{"formula": "reaction Mo((CH3)3CN)2(N(CH3)2)2(g) + 2/3 Si3H8(g) → MoSi2(s) + 2 (CH3)3CNH2(g) + 2 CH3NCH2(g) + 5/3 H2(g)", "xc": "ωB97M-V with measured sublimation enthalpies and rev-vdW-DF2's formation energy of the solid", "remark": "this method missed its lab check", "reaction enthalpy at 298 K [eV]": -2.71}
{"formula": "reaction NiCp(NO)(g) + 2 SiH3CH3(g) → NiSi2(s) + 3/4 CpH(g) + 5/8 C2H2(g) + HCN(g) + CO(g) + 41/8 H2(g)", "xc": "ωB97M-V with measured sublimation enthalpies and rev-vdW-DF2's formation energy of the solid", "remark": "this method missed its lab check", "reaction enthalpy at 298 K [eV]": -0.08}
{"formula": "reaction Ir(C2H4)2Cp(g) + 9/8 NH3(g) → Ir(s) + 7/8 CpH(g) + 7/4 C2H4(g) + 9/8 HCN(g) + 3/2 H2(g)", "xc": "ωB97M(2) with measured sublimation enthalpies", "remark": "the same calculation in ωB97M-V missed its lab check", "reaction enthalpy at 298 K [eV]": 2.70}
{"formula": "reaction Ru(EtCp)(dmpd)(g) + 25 H2O(g) → Ru(s) + 11 CO2(g) + 3 CO(g) + 35 H2(g)", "case": "dmpd: 2,4-dimethylpentadienyl", "xc": "CCSD(T) with measured sublimation enthalpies", "reaction enthalpy at 298 K [eV]": 13.73}
{"formula": "reaction TiF4(g) + Si3H8(g) → TiSi2(s) + SiF4(g) + 4 H2(g)", "xc": "ωB97M(2) with measured sublimation enthalpies and rev-vdW-DF2's formation energy of the solid", "remark": "the same calculation in ωB97M-V missed its lab check", "reaction enthalpy at 298 K [eV]": -2.62}
{"formula": "reaction NbCp(CO)4(g) + 10/3 SiH2I2(g) → NbSi2(s) + 5/3 CH3CCH(g) + 4/3 SiI2(g) + 4 CO(g) + 1/2 H2(g) + 4 HI(g)", "xc": "ωB97M-V with measured sublimation enthalpies and rev-vdW-DF2's formation energy of the solid", "remark": "this method missed its lab check", "reaction enthalpy at 298 K [eV]": 6.24}
{"formula": "the reaction Ni(acac)2(g) + 6 Zn(C2H5)2(g) → Ni(s) + 6 Zn(g) + 15 C2H4(g) + 4 CO(g) + 7 H2(g)", "case": "acac: acetylacetonate", "xc": "CCSD(T) with measured sublimation enthalpies", "reaction enthalpy at 298 K [eV]": 17.60}
{"formula": "Ni(CH2CHCH2)2(g) + 11 AlH(CH3)2(g) → NiAl3(s) + 2 Al(CH2CHCH2)(CH3)2(g) + 6 Al(CH3)3(g) + 11/2 H2(g)", "xc": "ωB97M(2) with measured sublimation enthalpies and rev-vdW-DF2's formation energy of the solid", "remark": "the same calculation in ωB97M-V missed its lab check", "reaction enthalpy at 298 K [eV]": -5.81}